Calculated properties

formula, system, method, remark, longest Si-H bond length within the adsorbate [Å]
SiH4 adsorbed on Ir(111) precovered with 2.5 Me-amd per nm², "1.61 nm² cell, Me-amd: N,N'-dimethylacetamidinate", rev-vdW-DF2, "a pose with a barely broken bond is lower; an adsorbed state may be short-lived; only a state on top of the layer, and a chemisorbed one may have been missed; it may split as it lands", 1.50
SiH4 adsorbed on Ni/Si-terminated NiSi(111) precovered with 8.6 CO per nm², 1.16 nm² cell, rev-vdW-DF2, the surface itself rearranges, 1.50